Calculated properties

## Ti3W (Immm)
r2SCAN+D3(BJ)-ATM results
computed VBM–CBM gap: 0.00 eV

## Sc2NbSiO7 (Cm), on the lattice of Sc2NbVO7
DFT-r2SCAN results
remark: doubtful: a missing or small moment may come from starting with too little spin, or none
near-Fermi-level density of states (DOS, window half-width ≈ 0.4 eV): 0.383 states/eV per atom

## TaIr (Cmcm)
RPA@r2SCAN results
ΔEf: -0.61 eV atom⁻¹

## Sr2LuAsO6 (C2/m)
DFT-HSE06 results
computed minimum direct band gap: 5.577 eV

## TiCuB (Cmcm), -0.75% biaxial strain in the (001) plane
DFT-r2SCAN results
near-Fermi-level density of states (DOS, window half-width ≈ 0.2 eV): 0.327 states/eV per atom
E_strained − E_unstrained: 1.523 meV per atom
mean in-plane stress (negative in compression): -2.996 GPa

## Na2YBiTe4 (P2/m), +1% biaxial strain in the (100) plane
WC results
volume per atom: 32.0 Å3/atom

## Ti3GaC (Cmcm)
MACE-MPA-0 (machine-learned potential) results
modulus of rigidity (Hill average): 77.36 GPa
isotropic Young's modulus in the Voigt–Reuss–Hill (VRH) scheme: 196.0 GPa
VRH Poisson's ratio: 0.267
polycrystalline longitudinal sound velocity: 6.761 km/s
transverse wave speed cT in a polycrystalline solid: 3.814 km/s
θD from elastic constants: 523.2 K

## CoGaGe (F-43m)
PBEsol+DMFT results
max. long-lived d moment (PM state): 0.119 μB
max. instantaneous d moment: 1.340 μB
quasiparticle mass enhancement: 1.250